Simulation summary

* Ag substituting for Cu at the (112)[1-10] symmetric tilt grain boundary in θ-CuAl2, 1.21 solute atoms per nm²: DFT (r2SCAN) (remark: not checked against measurements; may include another fault beside the boundary; a lower structure may exist) segregation energy from the same sort of site in bulk CuAl2 (negative if bound) at the most stable site -0.44 eV